DFT results

Rb2PdCdHgCl8 (Cm) | r2SCAN (remark: doubtful: the cell and its end members may not have kept one structure) | energy of mixing ΔE$_{mix}$ (reference states: Rb$_2$PdHg$_2$Cl$_8$ and Rb$_2$PdCd$_2$Cl$_8$, both in space group C2/m) 4.991 meV per atom